When Cs2RbIrO6 in Fm-3m is calculated with r²SCAN, the E_form is -1.1 eV/atom.